At the r2SCAN+rVV10 with HSE06 band edges level, Sr on Ag's site in Ag2CdSnS4 (space group I-42m) (in the growth that favours it most) shows a defect formation energy at the valence band maximum (q = +1) of 0.43 eV, a defect formation energy at the valence band maximum (q = 0) of 1.72 eV and a defect formation energy at the valence band maximum (q = -1) of 3.40 eV.
According to r2SCAN+rVV10 with HSE06 band edges, a vacancy on the bismuth sublattice (V_Bi) in rhombohedral BiI3 (space group R-3, rhombohedral) has a number of unpaired electrons per defect of charge +1 of 0.00, a number of unpaired electrons per defect of charge 0 of 1, a number of unpaired electrons per defect of charge -1 of 0.00 and a number of unpaired electrons per defect of charge -3 of 0.00.
According to DFT-r2SCAN, the (001) surface of Li2Sm2Ge3 (space group Cmcm) (ending in LiGe over Sm2Ge) has a surface energy σ of 0.94 J/m^2.
At the r2SCAN+rVV10 with HSE06 band edges level, a vacancy on the tellurium sublattice (V_Te) in Ge4Te3Se (space group R3m, rhombohedral) (under the most favorable growth conditions for the defect) (remark: further charges may be stable) shows a defect formation energy at the valence band maximum (q = +2) of 1.53 eV, a defect formation energy at the valence band maximum (q = 0) of 1.16 eV and a defect formation energy at the valence band maximum (q = -2) of 1.17 eV.